Computed values

Ti₃Nb₂Mo₂ (space group C2/m, No. 12) by r²SCAN -> single-crystal elastic constant C11 223 GPa, single-crystal elastic constant C12 120 GPa, single-crystal elastic constant C13 126 GPa, single-crystal elastic constant C22 249 GPa, single-crystal elastic constant C23 126 GPa, single-crystal elastic constant C33 249 GPa
CsPtO₂ (space group Cmcm, No. 63) by r2SCAN+rVV10 -> single-crystal elastic constant C11 22.0 GPa, single-crystal elastic constant C12 26.5 GPa, single-crystal elastic constant C13 17.9 GPa, single-crystal elastic constant C22 59.5 GPa, single-crystal elastic constant C23 27.5 GPa, single-crystal elastic constant C33 191 GPa